First-principles data

Si0.5Ge0.5(100)(2×1) with two Cl per dimer (one on each atom), etch step (*Si)SiCl3 + HCl(g) → *SiH + SiCl4(g) (HCl breaking the last Si-Si back bond; once the site has reacted with 2 HCl), starting coordination of the Si site: 3 Cl at 2.04, 2.04, 2.04 Å + 1 Si at 2.38 Å, scissile bond 2.38 Å, A_cell = 1.22 nm² / HSE06-D3(BJ)//r2SCAN+rVV10 with a ωB97M-V cluster correction (remark: r2SCAN+rVV10 missed its lab check on barriers; a higher saddle may lie on the way; a lower path may exist; includes the strain of a crowded layer; one random arrangement of the alloy) / activation barrier (from the adsorbed state): 2.20 eV / transition-state energy (relative to the separated reactants): 2.03 eV / overall barrier (largest rise from any state to a later one, desorption included): 2.20 eV
hydroxylated α-Al2O3(0001), with 15.3 bridging OH per nm², reaction O-H* + MgCp2 → O-Mg(C5H5)* + CpH (first ligand exchange), 1.37 nm² cell / ωB97M-V//r2SCAN+rVV10 (remark: r2SCAN+rVV10 missed its lab check on barriers; a higher saddle may lie on the way) / activation barrier (largest rise from a minimum to a saddle): 0.84 eV